DFT results

When the etch step *Ga + *OH + HI(g) → *Ga-I + H2O(g) (HI turning OH into H2O) on (10-10) surface of GaN with one OH bonded to each outermost gallium atom and one H to each outermost nitrogen atom (0.99 nm² cell) is calculated with HSE06-D3(BJ)//r2SCAN+rVV10 (remark: not checked against measurements; a higher saddle may lie on the way; no saddle was found), the E_act (measured from the beginning of the reaction pathway) is 0.30 eV and the effective barrier (largest energy rise from an earlier to a later state along the pathway, including desorption) is 0.30 eV.
When a H–O defect pair (H_{i}–O_{N}) in zinc-blende BN (charge 0, atom: N with 4 B at 1.53 to 1.59 Å, 1.9 Å from the defect) is calculated with r2SCAN ΔSCF (remark: such values missed their lab check), the N 1s binding energy shift with respect to the pristine bulk is -0.20 eV, the initial-state contribution to the N 1s core-level shift relative to the perfect crystal is -0.18 eV and the final-state relaxation contribution to the N 1s BE shift from the perfect-lattice value is -0.02 eV.